Calculated properties

* ferrosilite (ferrous metasilicate) (space group Pbca, #61): r²SCAN+U (remark: in its own antiferromagnetic order) magnetization M 0.00 μ_B/atom